Simulation summary

[r2SCAN] amorphous In-Ga-Zn oxide (In:Ga:Zn = 4:2:3), O atom (bonded to 2 In, 1 Ga and 1 Zn; 3.99 Å from the defect) at interstitial H (charge +1; as a hydroxyl; nearest metals Zn at 2.5 Å, In at 2.6 Å, Ga at 2.6 Å, In at 3.3 Å and Ga at 3.4 Å) (remark: such values missed their lab check; a learned potential made the glass; includes a lasting rearrangement of the glass): oxygen-17 quadrupolar coupling C_Q = 2.79 MHz, EFG asymmetry parameter η = 0.72
[transition-state theory on rev-vdW-DF2//r2SCAN+rVV10] Si0.5Ge0.5(100)-(2×1), with one H on each dimer atom, reaction Si-H* + MoO2Cl2 → Si-MoO2Cl* + HCl (ligand exchange on a hydrogen-ended surface), 1.22 nm² cell (remark: not checked against measurements; one random arrangement of the alloy): log10 of the reaction rate per free site in s⁻¹ from the gas at 1 Torr and 100 °C = -10.0, log10 of the reaction rate per free site in s⁻¹ from the gas at 1 Torr and 200 °C = -7.6, log10 of the reaction rate per free site in s⁻¹ from the gas at 1 Torr and 300 °C = -6.0, log10 of the reaction rate per free site in s⁻¹ from the gas at 1 Torr and 400 °C = -4.9, base-10 logarithm of the rate constant (s⁻¹) at 100 °C, with the adsorbed state as the initial state = -2.5, base-10 logarithm of the rate constant (s⁻¹) at 200 °C, with the adsorbed state as the initial state = 0.7
[binary-encounter-Bethe (BEB) theory on Hartree-Fock orbitals with an ωB97M-V threshold] gaseous SiH(NiPr2), name: (diisopropylamido)hydridosilicon (remark: not checked against measurements): ionization rate constant K_iz for Maxwellian electrons at T_e = 2 eV = 8e-16 m³/s, ionization rate constant K_iz for Maxwellian electrons at T_e = 3 eV = 5.2e-15 m³/s, ionization rate constant K_iz for Maxwellian electrons at T_e = 5 eV = 3e-14 m³/s, ionization rate constant K_iz for Maxwellian electrons at T_e = 10 eV = 1.5e-13 m³/s
[optB88-vdW//r2SCAN+rVV10] a-SiO2 (4.1 OH/nm²), reaction O-H* + Ru(EtCp)2 → O-Ru(EtCp)* + EtCpH (Ru(EtCp)2 = bis(ethylcyclopentadienyl)ruthenium) at a full inhibitor layer of butyl(dimethylamino)dimethylsilane (bound by SiMe2(nBu)(NMe2) + H* → SiC6H15* + C2H7N; 2.1 per nm²), 1.45 nm² cell (remark: not checked against measurements; one patch of a glass that a learned potential made; the slab has a lower form): reaction energy from the separated reactants to the adsorbed products = 0.98 eV
[B2GP-PLYP-D3(BJ)//ωB97X-D3(BJ)] ion-pair production in the gas phase (e + P(NH2)2 → P(NH2)⁺ + NH2⁻ + e) (remark: not checked against measurements): thermodynamic threshold energy at 0 K = 10.05 eV
[r2SCAN+rVV10] clean TiN(100) with adsorbed OH, coverage 0.86 per nm², intact (remark: this method missed its lab check): energy of adsorption, negative when adsorption is favorable = -4.07 eV
[r2SCAN] Ru [P63/mmc], P on Ru's site at the coherent twin boundary on (10-11): Q_Bader of P on the tighter site of the fault plane = -0.37 e, P nearest-neighbor distance, tighter site in the fault plane = 2.45 Å, phosphorus Bader net charge away from the fault (bulk-like site) = -0.38 e, nearest-neighbor distance of P far from the fault = 2.613 Å, V_rel (far from the fault) = -1.3 Å3
[r2SCAN with semicore states] amorphous form of InGaZnO4, O atom (bonded to 1 In, 1 Ga and 2 Zn at 1.87 to 2.43 Å), defect-free, quenched sample 8 (remark: such values missed their lab check; a learned potential made the glass): oxygen-17 quadrupolar coupling C_Q = -3.33 MHz
[transition-state theory on r2SCAN+rVV10] amorphous Si3N4 film surface with NH2 and NH site densities of 4.3 and 4.3 nm⁻², respectively, reaction N-H* + MoCl5 → N-MoCl4* + HCl at a full inhibitor layer of pinacolborane (bound by HBpin + H* → BC6H12O2* + H2; 1.7 per nm²), 1.16 nm² cell, gas at 10 Pa (remark: not checked against measurements; its edge-sharing tetrahedra may be unusually reactive; one patch of a glass that a learned potential made; other bonds change too; the slab has a lower form; with estimated vibrations): log₁₀ of the net reaction rate per surface site (s⁻¹) at 250 °C, side reactions ignored = -2.2, log₁₀ of the net reaction rate per surface site (s⁻¹) at 400 °C, side reactions ignored = -2.0, log₁₀ of the net reaction rate per surface site (s⁻¹) at 550 °C, side reactions ignored = -1.8
[r2SCAN] wurtzite Al0.75Sc0.25N with O on 6.25% of the anion sites and compensating vacancies on 2.08% of the cation sites, (0001) film at -2% biaxial strain, one quasi-random Al35Sc12N45O3 cell (remark: the same calculation in r2SCAN+rVV10 missed its lab check): ε_∞,⊥ = 4.62, ε∞ (E ∥ c) = 4.78
[PBE0-D3(BJ)] the gas-phase reaction V(NMe2)4 → V(NMe2)3 + NMe2 (remark: not checked against measurements): bond dissociation enthalpy at 298 K = 281.9 kJ mol⁻¹, ΔS_rxn at 298 K and 1 bar = 216 J/(mol K)
[HSE06 on r2SCAN geometries] amorphous In-Ga-Zn oxide (In:Ga:Zn = 1:4:1), Zn atom (bonded to 4 O; 2.99 Å from the defect) at an O vacancy (charge +2; the missing O was bonded to 1 In and 2 Ga; nearest metals Ga at 1.7 Å, Ga at 2.1 Å, In at 2.8 Å, Zn at 3.0 Å and Ga at 3.4 Å) (remark: such values missed their lab check; a learned potential made the glass; the sign means little, as η is near 1): nuclear quadrupole coupling constant C_Q of ⁶⁷Zn = -24.7 MHz
[PBEsol] bcc Fe, iron diffusion via vacancies, path: a nearest-neighbour hop (remark: the same calculation in RPBE missed its lab check): minimum eigenvalue of ΔP_ij = P_ij(saddle) − ⟨P_ij(ground state)⟩, averaged over orientations, P being the elastic dipole tensor (positive for expansion) = -3.5 eV, intermediate principal component of the activation elastic dipole, saddle point minus orientation-averaged ground state (positive if it expands the crystal) = 1.6 eV, maximum eigenvalue of the elastic dipole difference P_saddle − ⟨P_gs⟩, with ⟨ ⟩ the average over orientations (positive = expansive) = 1.6 eV
[HSE06-D3(BJ)//r2SCAN+rVV10] GaN(0001), with OH on three in four of the top Ga atoms and H2O on the rest, reaction O-H* + HfCl4 → O-HfCl3* + HCl (first ligand exchange), 1.05 nm² cell (remark: r2SCAN+rVV10 missed its lab check on barriers; other bonds change too; the polar slab has an unscreened field): ΔE‡ (from the adsorbed state) = 1.25 eV, transition-state energy relative to the separated reactants = -1.15 eV, reverse barrier height with respect to the products in their adsorbed state = 0.75 eV
[ωB97X-D3(BJ)] the gas-phase protolysis GeCl4 + CH3OH → GeCl3OCH3 + HCl: d(Ge-Cl) for the reacting bond of reactant 1 = 2.11 Å, Mayer's bond order for the reacting germanium-chlorine bond in the first-listed reactant = 1.12, Hirshfeld stockholder charge of the first reactant's germanium atom = 0.42 e, internuclear distance of the reacting H–O bond in the second reactant = 0.96 Å, Mayer bond order of the reacting H-O bond in the second reactant = 0.98
[HSE06 on r2SCAN geometries] Co interstitial in a-SiO2, mean over cells' lowest sites (remark: not checked against measurements; a learned potential made the glass): (+2/+1) CTL above the VBM = 2.91 eV, (+1/0) CTL above the VBM = 4.93 eV, (0/-1) CTL above the VBM = 5.71 eV
[HSE06 ΔSCF] non-crystalline HfO2 layer over a non-crystalline InGaZnO4 underlayer, O atom (bonded to 1 H at 0.97 Å, 1 Ga at 2.04 Å and 1 Hf at 2.27 Å; bonded to the added H; 0.4 Å into the amorphous InGaZnO4 from the interface) at interstitial H (charge +1; 0.5 Å into the amorphous HfO2 from the interface) in a stack (remark: atoms' shifts narrowly missed their lab check; one small model of the interface): core-level shift (CLS) of O 1s from its mean binding energy inside the pristine (defect-free) amorphous InGaZnO4 = 1.85 eV
[scalar-relativistic PBE0] isolated neutral Ag–Sn atom pair, lowest electronic state found, classical scattering by the repulsive part of the potential, by centre-of-mass energy (remark: not checked against measurements): elastic momentum-transfer cross section Q_m at 100 eV = 5.37 Å², elastic momentum-transfer cross section Q_m at 300 eV = 3.52 Å², elastic momentum-transfer cross section Q_m at 1000 eV = 1.96 Å², elastic momentum-transfer cross section Q_m at 3000 eV = 1.07 Å²
[r2SCAN+rVV10] single Rh adatom on Si(100)-(2×1):Cl (1 Cl per Si dimer atom), including any reaction with the surface (remark: this method missed its lab check; an atom lies within the surface; it reacts with the surface, and a lower structure may well be missing): energy released on adsorbing a free atom from vacuum (positive if exothermic) = 4.95 eV
[r2SCAN+rVV10] wurtzite AlN with B on 8.33% of the cation sites, (0001) film at -2% biaxial strain, one quasi-random Al44B4N48 cell, lowest unconstrained path found for polarization reversal in 48 formula units: volume per cation at the transition state = 19.75 Å3, c/a ratio at the transition state = 1.689, theoretical E_g (at the transition state) = 4.71 eV
[r2SCAN] polar orthorhombic (Pca21) Hf0.5Zr0.5O2 with Mg on 3.12% of the cation sites and compensating vacancies on 1.56% of the O sites, (111) film at +1% biaxial strain, one quasi-random Zr16Hf15MgO63 cell, uniform polarization reversal with the polar and spacer layers swapping roles (remark: not checked against measurements): relative energy of the reversed state (initial state = 0, dopants not redistributed) = 14.5 meV per formula unit, spontaneous polarisation along c, taken as half the switched charge = 45.8 μC/cm²
[r2SCAN+rVV10] a free-standing (100) film of 6 cation layers cut from cubic (fluorite, Fm-3m) CeO2, with 4 H2O taken up on each face per 29 Å² cell (remark: not checked against measurements): average metal–OH bond length of surface μ_2-OH = 2.37 Å, ⟨q_Bader⟩ of μ_2-OH at the surface = -0.62 e, average Bader charge q of non-cation-bound H2O at the surface = 0.00 e
[LAK on r2SCAN geometries] 4H-SiC (P63mc) with a substitutional Ga concentration of 1.3×10²¹/cm³ (2.78% of Si lattice sites), periodic array of neutral dopants, site beside 4 C (hexagonal), at the undoped r2SCAN lattice, site symmetry 3m, no spin-orbit coupling (remark: not checked against measurements; another form is close in energy, and other methods may prefer it): distance of E_F below the VB edge = 0.163 eV, E_C − E_F = 3.093 eV
[r2SCAN+rVV10] perovskite CaTiO3:La,Sc (2 La_Ca + 2 Sc_Ti per 8 f.u.), one quasi-random cell, stress-free, space group P1 (remark: not checked against measurements): Ca effective coordination number = 7.2, largest Ca displacement magnitude u_max from ideal positions = 0.29 Å, average Ti bond length = 1.954 Å, minimum first-shell bond length R_min of Ti = 1.865 Å, Ti effective coordination number = 5.7, largest Ti displacement magnitude u_max from ideal positions = 0.12 Å